- Ir/Rh(100) (single adatom): r²SCAN+rVV10 (remark: the program warned about an electronic state; functionals disagree on its spin) nearest-neighbor Rh distance at the saddle point of the minimum-barrier hop 2.33 Å, height above the topmost atom of the clean surface at the saddle point of the lowest-barrier hop 1.82 Å, q_Bader(TS), lowest-barrier hop -0.14 e, Hirshfeld spin moment (absolute value) of the diffusing adatom at the top of the lowest hopping barrier 1.45 μB